{"formula": "B-doped wurtzite AlN with B on 12.5% of cation sites", "case": "zero external stress, random alloy modelled by one Al42B6N48 SQS, no domain walls", "xc": "r2SCAN", "remark": "not checked against measurements", "elastic constant C11 [GPa]": 427, "elastic constant C12 [GPa]": 143, "elastic constant C13 [GPa]": 114, "elastic constant C33 [GPa]": 403, "elastic constant C44 [GPa]": 130}
{"formula": "formation of [Mg(H2PO4)(H2O)5]⁺ from [Mg(H2O)6]²⁺ and H2PO4⁻ with release of H2O in aqueous solution", "case": "ligand, in any protonation state: phosphate", "xc": "ωB97M-V/SMD//B3LYP-D4 with 12 explicit outer waters", "remark": "this method missed its lab check; the method's mean absolute error on like measurements is 1.8 log units", "log10 of the stability constant at 25 °C": 1.3, "ΔG°_rxn(25 °C) [kJ mol⁻¹]": -7.6}